Calculations on Mo(CO)6 adsorbed on a full inhibitor layer of bis(dimethylamino)dimethylsilane (bound by SiMe2(NMe2)2 + H* → SiC4H12N* + C2H7N; 2.1 per nm²) on amorphous SiO₂ surface with an OH density of 4.1 nm⁻² (1.45 nm² of surface per supercell) with optB88-vdW//r²SCAN+rVV10 (remark: not checked against measurements; one patch of a glass that a learned potential made; the slab has a lower form) yield a molecular adsorption energy (negative if bound) of -0.76 eV.